Task: estimate the HISS result for a $\mathrm{Mg_{Hf}}$ center in ferroelectric orthorhombic hafnium(IV) oxide (net spin 1 μB at charge -1 and 0 μB at charge -2) (remark: one charge is never the lowest (negative U); such values missed their lab check).
Answer: emission bandwidth at 0 K for electron capture by a center of charge -1 0.58 eV